DFT results

crystal	space group	case	functional	remark	result
In5N2Sb3	I-4m2	(001) biaxial strain, ε = -0.8%	DFT (PBE)	-	N(E) within ~0.2 eV of EF 0.395 states/eV per atom; E(ε) − E(0) 0.539 meV per atom; ⟨σ∥⟩ (tension positive) -0.323 GPa
PbSn	R-3m	-	LDA (VWN)	-	N(E) within ~0.2 eV of EF 0.516 states/eV per atom; Fermi-surface average of vF 13.26 10⁵ m/s
TiTaC2	Pmmn	+1.5% shear strain between [001] and [100]	rev-vdW-DF2	-	N(E) within ~0.2 eV of EF 0.296 states/eV per atom; E(ε) − E(0) 1.949 meV per atom; shear stress σs 3.916 GPa
Co2NCl	P3m1	-	r2SCAN meta-GGA	-	N(E) within ~0.2 eV of EF 0.663 states/eV per atom; Fermi-surface average of vF 1.957 10⁵ m/s; spin polarization near the Fermi level 41.76 %; maximum spin magnetic moment on a single atom 2.056 μ_B
CuNi3	Pmmm	-	WC	-	N(E) within ~0.2 eV of EF 1.457 states/eV per atom; Fermi-surface average of vF 1.933 10⁵ m/s; spin polarization near the Fermi level -72.04 %; maximum spin magnetic moment on a single atom 0.572 μ_B
Ni3AgCuIn	P-6m2	-	r2SCAN meta-GGA	doubtful	N(E) within ~0.2 eV of EF 0.606 states/eV per atom
GeSiC	Imm2	(001) biaxial strain, ε = +1%	DFT (PBEsol)	-	N(E) within ~0.2 eV of EF 0.075 states/eV per atom; E(ε) − E(0) 1.602 meV per atom; ⟨σ∥⟩ (tension positive) 2.085 GPa
TaTiSiGe	Pmmm	(001) biaxial strain, ε = -3%	DFT (PBEsol)	doubtful: the average over energy may be far from the value at the Fermi level itself, and can even change the other way	N(E) within ~0.2 eV of EF 0.526 states/eV per atom